LDA gives an AgO$_4$Sr$_2$(001) slab (I4/mmm, tetragonal) (6.2 Å thick) a work function φ of 4.44 eV.
PBE gives WGeSi (I4mm) an average DOS within approximately ±0.4 eV of the Fermi level of 0.192 states/eV per atom.